[hybrid DFT (HSE06)] orthorhombic Pd8Zn2As (Immm), neutral Pd monovacancy (VPd) (next to 8 Pd and 4 Zn), 33-atom cell, from the pure elements (remark: doubtful: it includes the strain energy of another functional's geometry): defect formation enthalpy ΔH_f = 0.9 eV